Simulation summary

r²SCAN, at 300 K with vibrations predicts that PtTiO4 in I41md has an equilibrium volume at 300 K (r2SCAN + phonons) of 10.79 Å^3/atom.
r²SCAN+rVV10 gives TlBi3 in Im-3m a net magnetization of 0.00 Bohr magnetons per atom.